Calculated properties

compound & space group & theory & calculated smallest valence-to-conduction band separation at the same k-point [eV] \\
\hline
trigonal Fe3ICl5 & P31m & r2SCAN+rVV10 & 1.20 \\
triclinic CdBiNa3O5 & P-1 & r2SCAN meta-GGA & 1.48 \\